Calculated properties

monoclinic Cs$_{3}$P$_{7}$ (cesium phosphide) (Cm, no. 8)
functional: r²SCAN+rVV10
energy relative to competing phases: 42 meV/atom

MnF3 (P6/m)
functional: r²SCAN+U
energy relative to competing phases: 17 meV/atom

triclinic Ga$_{2}$SiBr$_{6}$ (P$\bar{1}$, no. 2)
functional: r²SCAN+D4
energy relative to competing phases: 63 meV/atom

rhombohedral Na$_{3}$BiZnS$_{4}$ (sodium bismuth zinc sulfide) (R3m, no. 160)
functional: r²SCAN+rVV10
energy relative to competing phases: 82 meV/atom